{"compound": "SnFeRb2Br6", "space_group": "Immm", "method": "r2SCAN+U+rVV10", "energy above hull [meV/atom]": 52, "density [g/cm³]": 4.13, "formation energy with spin-orbit coupling [eV/atom]": -1.275}
{"compound": "NiHfCl6", "space_group": "P-31c", "method": "r2SCAN+U+rVV10 shifted to the HSE06 gap", "onset of direct absorption at 1 per μm [eV]": 4.60, "theoretical onset above band gap [eV]": 0.04, "onset of direct absorption at 10 per μm [eV]": 4.85, "direct absorption at 589 nm [per μm]": 0.00, "efficiency of an ideal solar cell 0.5 μm thick by direct absorption [%]": 0.0}
{"compound": "IrRu3La2Ge4", "space_group": "P-4m2", "method": "r2SCAN meta-GGA", "interband ε2 (0.5 eV)": 28, "interband ε2 (0.75 eV)": 27, "interband ε2 (1 eV)": 19, "interband ε2 (1.25 eV)": 14, "interband ε2 (1.5 eV)": 14, "interband ε2 (2 eV)": 15}
{"compound": "Zn2Ca2BaSi2", "space_group": "R-3m", "method": "r2SCAN meta-GGA", "colour CIELAB (L*)": 73, "colour CIELAB (a*)": -3, "colour CIELAB (b*)": -5, "colour CIELAB (C*)": 6}